Calculated properties

At the DFT (PBEsol) level, the band of the C-H stretch of CH3 bonded to N (the higher in wavenumber of 2 such; 2 modes per cell) at the reacting site after the step SiMe3(NMe2) → SiMe3* + NMe2* on InAs(110), clean surface (1.6 nm² cell) (remark: not checked against measurements; the product may have lower forms) shows an IIR per cell (E ⊥ surface) of 82 km/mol.
According to r2SCAN-D4/SMD//B3LYP-D4, the aqueous cleavage of the Sn-O bond of Sn(OH)3-OIn(OH)2(H2O) (a cluster model of an oxide of In, Ga, Zn or Sn, such as IGZO or ITO) by HF with H3O⁺ (3 further explicit waters, etchant at 1 mol/L, its parts already together, a path on which the metal first binds the new group) (remark: this method missed its lab check; in ωB97M-V/SMD it lies below a neighboring minimum, so is no barrier from that side; includes the metal's uptake of water; the metal may hold too few waters; forms with a further bridge, which can be much lower, were left out) has a Gibbs free energy of TS2 (2 H transfers) relative to the separated reactants at 25 °C of -147.3 kJ/mol.
According to r2SCAN+rVV10, the etch step *Zn + *OH + HF(g) + H2O(g) → *Zn-F + H2O(g) + H2O(g) (HF turning OH into H2O, with H2O as the proton's relay) on hydroxylated wurtzite ZnO(10-10), with 3.0 terminal OH, 3.0 bridging OH and 3.0 H2O per nm² (1.34 nm² cell) has a barrier ZPE correction (referenced to the adsorbed initial state) of -0.10 eV, a zero-point correction to the barrier measured from the separated reactants of 0.09 eV, a zero-point contribution to the pre-reaction co-adsorption energy of the two molecules of 0.19 eV and a zero-point correction ΔE_ZPE to the energy of reaction from isolated reactants to isolated products of 0.01 eV.
According to HSE06 hybrid DFT, Si-site Ni (Ni_Si) in zinc-blende SiGe (an ordered alloy, charge +1, spin 1/2, about C3v symmetry, nucleus: Si with 4 Ge at 2.40 Å, 7.86 Å from the atom with the most spin, mean of 3 alike) (remark: sensitive to the k-mesh; rough, as it's sensitive to the k-mesh; the isotropic part lacks core polarization) has a ²⁹Si A-tensor principal component of least magnitude of -2.18 MHz, an intermediate-magnitude principal value of the ²⁹Si hyperfine tensor of -2.22 MHz and a silicon-29 hyperfine interaction along the principal axis of strongest coupling of -5.19 MHz.
According to r2SCAN+rVV10, a Ga atom (bonded to 3 C, and to N of the surface) of intact adsorbed GaMe3 on β-Si3N4(10-10) with 4.5 NH2 and 4.5 NH per nm² (coverage 0.76 per nm²) has a length of the shortest gallium–carbon bond of 1.99 angstrom, a distance from Ga to its farthest bonded C neighbor of 2.01 angstrom, a d(Ga–N_surf) of 2.13 angstrom and a height above the topmost non-hydrogen atom of the adsorbate-free surface of 1.4 angstrom.
At the r2SCAN+rVV10 level, polar o-Hf0.5Zr0.5O2 with 3.12% of the cations replaced by Ba and 1.56% of the O sites left vacant as compensation ((001) film at 0% biaxial strain, one quasi-random Zr16Hf15BaO63 cell, uniform polarization reversal with oxygen crossing the cation planes, through Pbcm) (remark: not checked against measurements) shows an energy barrier to polarisation reversal, ΔEb of 145.6 meV per formula unit, an E_reversed − E_initial (dopants fixed in place) of 0.8 meV per formula unit and a Ps along c (ΔP/2) of 64.0 μC cm⁻².
At the r2SCAN meta-GGA level, W on Hf's site next to Y on Hf's site in monoclinic HfO2 [P21/c] (charge +1) (remark: such values missed their lab check) shows an initial-state shift in O 1s core-electron binding energy (ΔCEBE) from its perfect-crystal value, for a single atom 1.2 Å from the defect center of 0.80 eV, an initial-state shift in O 1s core-electron binding energy (ΔCEBE) from its perfect-crystal value, for a single atom 1.3 Å from the defect center of 1.25 eV, an initial-state shift in O 1s core-electron binding energy (ΔCEBE) from its perfect-crystal value, for a single atom 2.4 Å from the defect center of 1.50 eV, an O 1s binding energy shift from the defect-free crystal in the initial-state approximation, for one atom 2.6 Å from the defect centre (lower value of 2 site types at this distance) of -0.24 eV, an initial-state O 1s core-level shift (CLS, binding-energy scale) from pristine bulk for one atom in the shell 2.6 Å from the defect center, higher in value of the shell's 2 site classes of 0.36 eV and an initial-state shift in O 1s core-electron binding energy (ΔCEBE) from its perfect-crystal value, for a single atom 2.7 Å from the defect center of 0.07 eV.
At the HSEsol level, the Sr-H pair (Sr_La–H_i) in rhombohedral lanthanum aluminum oxide (in its lowest form at each charge) (remark: not checked against measurements) shows a (+/0) defect level above the top of the valence band of 0.09 eV.
According to ωB97M-V/SMD//B3LYP-D4, Si–H bond cleavage in SiH(OH)2-H by OH⁻ in aqueous solution (3 further explicit waters, etchant at 1 mol/L, associative path) (remark: this method missed its lab check) has a Gibbs energy change ΔG for forming the prereaction complex from the separated reactants at 25 °C of -6.6 kJ/mol, a Gibbs free energy change at 25 °C from the separated reactants to transition state 1 (Si-O bond-forming step) of 39.2 kJ/mol, a Gibbs free energy of the first intermediate (adduct) relative to the separated reactants at 25 °C of 1.4 kJ/mol, a ΔG(isolated reactants → transition state 2) for cleavage of the Si–H bond at 25 °C of 31.4 kJ/mol, a G(INT2) − G(separated reactants) at 25 °C (bond broken, new group on the center) of -0.7 kJ/mol and a ΔG(separated reactants → H-transfer TS3) at 25 °C of 4.4 kJ/mol.
According to HSE06 hybrid DFT, In on Ga's site next to Zn on Ga's site in β-Ga2O3 [C2/m] (charge 0, spin 1/2, on the Ga site with 4 O at a mean 1.84 Å and the Ga site with 6 O at a mean 2.00 Å, about Cs symmetry, nucleus: O with 1 Zn at 2.02 Å and 2 Ga at 2.05 Å, with the most spin) has a smallest-magnitude principal value of the ¹⁷O hyperfine tensor of 76.3 MHz, a ¹⁷O HFC principal value Aii (second largest in magnitude) of 76.8 MHz, a ¹⁷O principal hyperfine coupling constant (largest in magnitude) of -308 MHz and an A_iso^core(¹⁷O) of 110 MHz.
According to r2SCAN on HSE06 geometries, Hf on Al's site next to a vacancy of Al in wurtzite AlN [P63mc] (charge -1, spin 1/2, about C1 symmetry, nucleus: Al with 4 N at 1.88 to 1.90 Å, 4.6 Å from the atom with the most spin) (remark: the isotropic part lacks core polarization) has an isotropic ²⁷Al HFCC of 6.30 MHz and a b(²⁷Al) = (A∥ − A_iso)/2 of 1.17 MHz.
At the r2SCAN+rVV10 level, α-PbO2-type TiO2 with 1 La for Ti and 1 Cl for O in 16 formula units (lowest arrangement found, stress-free) (remark: this method missed its lab check; the rutile cell can't hold a distortion that may lower it; the α-PbO2-type cell is partly reconstructed; these methods wrongly put other TiO2 phases below rutile; the α-PbO2-type cell's phonons weren't tested) shows an energy with the rutile phase taken as zero of -43.2 meV per formula unit.
At the HSE06-D3(BJ)//r2SCAN+rVV10 with a ωB97M-V cluster correction level, the etch step (*O)3Si(CH3) + Cl(g) → (*O)3Si(CH2•) + HCl(g) (Cl• taking H) on α-cristobalite SiO2(101) at a single-silanol coverage of 4.9 groups/nm² (1.63 nm² cell) (remark: not checked against measurements; the product is barely a minimum) shows a desorption energy E_des of the volatile product of 0.26 eV.
At the RPBE level, tungsten monocarbide (WC) [P-6m2] (WC-type structure, under a constant hydrostatic tension of 2 GPa, in shear on (0001) along [1-100], other stresses relaxed, stress and strain counted from the hydrostatic state) shows a true shear stress at a shear strain of 15.3% of 32.3 GPa and a true shear stress at a shear strain of 17.5% of 31.2 GPa.
At the r2SCAN meta-GGA level, an N vacancy with added 2 F near the interface of HfO2 on GaN(0001) (1.5 Å into the GaN from interface 1, the Ga face, (0001), of GaN against HfO2) (remark: one site in one model; shallow levels aren't counted; includes a wider rearrangement of the stack) shows a charge state stable throughout the band gap of GaN of 1 e.
At the binary-encounter-Bethe (BEB) theory on G0W0 levels//ωB97X-D3(BJ) level, gaseous BMe2(hfac) (name: (hexafluoroacetylacetonato)dimethylborane) (remark: not checked against measurements) shows a total electron-impact ionization cross section Q_ion(12 eV) of 0.223 Å², a total electron-impact ionization cross section Q_ion(15 eV) of 1.48 Å², a total electron-impact ionization cross section Q_ion(20 eV) of 5.49 Å², a total electron-impact ionization cross section Q_ion(30 eV) of 13.5 Å², a total electron-impact ionization cross section Q_ion(50 eV) of 21.7 Å² and a total electron-impact ionization cross section Q_ion(70 eV) of 24.6 Å².
According to PBEsol on HSE06 geometries, Ag on Ti's site in tetragonal SrTiO3 [I4/mcm] (charge 0, spin 1/2, about C1 symmetry, nucleus: Sr with 12 O at 2.57 to 2.95 Å, 3.39 Å from the atom with the most spin, mean of 2 alike) (remark: this charge is never the stable one; some of the distortion may be the host's own; the isotropic part lacks core polarization) has a strontium-87 Fermi-contact hyperfine coupling of 0.79 MHz and a b(⁸⁷Sr) (hyperfine convention A∥ = a + 2b) of -0.02 MHz.
According to r2SCAN-D4/SMD//B3LYP-D4, the aqueous cleavage of the Si-As bond of SiH2(OH)-AsH2 (a cluster model of arsenic-doped silicon) by acid hydrolysis with H3O⁺ (3 further explicit waters, etchant at 1 mol/L, associative path) (remark: this method missed its lab check; no saddle was found, so a constrained structure stands in for it; in ωB97M-V/SMD it lies below a neighboring minimum, so is no barrier from that side; probably too high, as the hydronium must stay beside the bond) has a Gibbs free energy of TS2 (Si–O bond formation) relative to the separated reactants at 25 °C of 65.7 kJ/mol.
At the r2SCAN meta-GGA level, Al-site Os (Os_Al) in corundum (aluminium oxide) (in its lowest form at each charge) (remark: the supercell may bias an open shell's anisotropy; not checked against measurements) shows a dΔE_f/dε for (001) in-plane biaxial strain (positive in tension), q = +1, εF = 0 at the VBM of -107 meV/%, a dE_f/dε for uniaxial stress ∥ [100] (ε > 0 in tension, q = +1, EF = E_VBM, min. over orientations) of -47 meV/% and an upper limit over orientations of the formation energy vs. tensile strain slope, uniaxial stress along [100], charge +1, Fermi energy at the valence band edge of -20 meV/%.
According to LAK on r2SCAN geometries, an In atom (bonded to 5 O; 3.57 Å from the defect) at an O vacancy with one H 2.4 Å away (charge -1; as H on metal; the missing O was bonded to 1 Ga and 2 Zn; the metals nearest to the vacant site are Zn at 1.5 Å, Ga at 1.6 Å, Zn at 1.6 Å, Zn at 3.5 Å and Ga at 3.6 Å) in underdense amorphous InGaZnO4 of density 5.24 g/cm³ (remark: such values missed their lab check, which had only other elements; a learned potential made the glass; metals trap two of the electrons, and in HSE06 such forms are almost never as stable as charge +1) has a quadrupole coupling constant C_Q of ¹¹⁵In of 211 MHz.
At the PBEsol on rescaled r2SCAN geometries level, a single O atom inserted into amorphous ZrB2 (in one cell, at the highest saddle of the easiest endless path, with nearby atoms B 1.42, Zr 2.08, Zr 2.09, Zr 2.65 Å away, without zero-point energy) (remark: not checked against measurements; a cell of the glass isn't fully settled; the settled glass's own saddles weren't calculated, which makes the barrier unsure; for H in metallic glasses such barriers are mostly above the measured ones; a learned potential made the glass) shows a per-atom permeation barrier with respect to gaseous triplet O2 of -1.10 eV and an activation energy of the diffusion coefficient of 2.74 eV.
According to r2SCAN meta-GGA, the Au-B pair (Au_Si–B_Si) in diamond cubic elemental silicon (in its lowest form at each charge) has an algebraically smallest eigenvalue of Pij, the elastic dipole tensor, in the +1 charge state with EF at the valence-band edge (positive if the crystal expands) of -12.1 eV, an intermediate principal component of the defect elastic dipole in charge state +1, Fermi energy at the valence-band maximum, positive for a defect that expands the host of -12.1 eV and a maximum principal elastic dipole, charge +1, EF − E_VBM = 0 (positive for expansion) of -2.5 eV.
According to r2SCAN+rVV10, a W atom (bonded to 6 C) of intact adsorbed W(CO)6 on clean (101) face of TiO2 in the anatase structure (coverage 0.86 per nm²) has a length of the shortest tungsten–carbon bond of 2.02 angstrom, a distance from W to its farthest bonded C neighbor of 2.06 angstrom and a height above the topmost non-hydrogen atom of the adsorbate-free surface of 3.5 angstrom.
At the RPBE//rev-vdW-DF2 level, the surface step AlH(CH3)2(ads) → AlH(CH3)(ads) + CH3(ads) on Al/Co-terminated CoAl(110) with a preadsorbed CH2CHCH2 coverage of 3.3 nm⁻² (0.91 nm² cell) (remark: this method puts whole depositions too far uphill) shows a reaction energy E_rxn, non-interacting separate adsorbates of -0.77 eV.